Computed values

According to RPBE, Si substituting for Al at the Σ5 (310)[001] symmetric tilt grain boundary in θ-CuAl2 (areal solute density 1.1 atoms/nm²) (remark: not checked against measurements; may include another fault beside the boundary) has a segregation energy from the same sort of site in bulk CuAl2 (negative if bound) (most stable site) of -0.19 eV.